Computed values

compound & space group & system & theory & result & experimental value \\
\hline
Rh$_{2}$Si$_{3}$Se$_{3}$ & R$\bar{3}$, No. 148 & - & r2SCAN+rVV10 & magnetization M 0.0 Bohr magnetons per atom & - \\
CdI2-type SiS$_{2}$ & - & - & r2SCAN+D4 & bulk modulus K 45 GPa & - \\
Hg3IrO6 & R-3 & - & r2SCAN & E$_{form}$ -0.5 eV per atom & - \\
h-MgO & - & temperature: 300 & r2SCAN & r2SCAN Boltzmann-transport lattice thermal conductivity κ$_{l}$ along the best-conducting direction at room temperature 128.02 W m⁻¹ K⁻¹; lattice contribution to the thermal conductivity at room temperature (directional average, single isotope per element, r2SCAN + BTE) 88.31 W m⁻¹ K⁻¹; r2SCAN BTE 4ph share of heat-carrying phonon scattering at room temperature 5.3 %; thermal-conductivity-weighted median phonon mean free path at room temperature from r2SCAN BTE calculations 84.3 nm; a-axis lattice thermal conductivity at room temperature (r2SCAN, phonon BTE) 58.48 W m⁻¹ K⁻¹; phonon thermal conductivity along b at room temperature from r²SCAN Boltzmann transport calculations 58.48 W m⁻¹ K⁻¹ & MgO (cubic, Fm-3m): thermal conductivity = 37.7 W/(m K) (311 K) \\